Calculated properties

At the vdW-DF2 level, Pb(In) in InNiF₆ (R3̄) (1 out of 4) (remark: doubtful: the moment doesn't fit the electron count, so bands are partly filled on this k-mesh) shows a total spin magnetic moment of the cell of 4.145 μ_B and a maximum spin magnetic moment on a single atom of 1.154 μ_B.
At the r2SCAN+rVV10 level, a neutral Fe-on-La antisite in La2FeZnO6 (R-3) (40-atom cell, from the pure elements) (remark: doubtful: the cells may differ in a second way, such as a distortion that only some of them made, so their differences needn't come from the stated change) shows a ΔEf of 7.43 eV.
According to GGA-PBEsol, Zn(Ge) in Mn₃GeC (Pm3̄m) (1 out of 7) has a DOS within ~0.4 eV of EF of 0.772 states/eV per atom, a spin polarisation of the electronic states near the Fermi level of -27.32 %, a total spin magnetic moment of the cell of 21.83 μ_B and a maximum spin magnetic moment on a single atom of 1.028 μ_B.
At the GGA-PBEsol level, TaMoN (Cm) (remark: doubtful: it relaxed to a cell whose proportions differ from the given one's by over 8%) shows a DOS within ~0.2 eV of EF of 0.594 states/eV per atom and a Fermi-surface average of vF of 4.029 10⁵ m/s.
According to GGA-PBEsol, BaIr (Pnma) has a DOS within ~0.4 eV of EF of 0.599 states/eV per atom.
At the HISS level, the (100) surface of HfGeO4 (P-421m) (11.6 Å film) shows a theoretical bandgap energy of 5.84 eV.
According to HSE, the (110) surface of WNi3Zn2 (P4/mmm) (3.8 Å film) has a theoretical bandgap energy of 0.00 eV.
According to HSE, Y₄N₂S₂Se (C2/m) has a shortest interatomic contact of 2.139 Å.
According to GGA-PBEsol, a (101̄0)-oriented film of Hf₂Ni₄ZnIn (≈7 Å thick, Ni → Pt substitution at the outermost Ni sites) has an average nearest-neighbour interatomic distance of 2.520 Å, an out-of-plane distance between the outermost atoms of 7.566 Å and a dNN between a substituted site and the rest of the film of 2.519 Å.
At the GGA-PBEsol level, a neutral Cu-on-Zn antisite (site 1 of 3) in Y2Cu3Zn4Al (P-4m2) (40-atom cell, from the pure elements) (remark: doubtful: it relaxed to a cell whose proportions differ from the given one's by over 8%) shows a ΔEf of 0.34 eV.
According to N12, CrHfCN (P4/mmm) has a DOS within ~0.4 eV of EF of 0.349 states/eV per atom and a maximum spin magnetic moment on a single atom of 2.311 μ_B.
At the r²SCAN level, Zr₄TiNbN₆ (P3m1) shows a lattice constant a of 3.183 Å and a length of lattice vector c of 15.60 Å.
According to optPBE-vdW, PdAu₃Sn₆ (P3m1) has a DOS within ~0.2 eV of EF of 0.433 states/eV per atom.
At the r²SCAN level, neutral Laᵢ in LaRh₂P₂ (P3₂21) (supercell size: 30 atoms) shows a largest displacement of a host atom of 1.276 Å.
At the r²SCAN level, the (100) surface of NbIr (Pmma) (20.5 Å film) shows a WF of 4.25 eV.
According to r2SCAN+SOC, neutral V(Cd) in LaPdCd (P31m) (27-atom supercell, elemental reference states) (remark: doubtful: it includes the strain energy of another functional's geometry) has a ΔEf of 1.51 eV.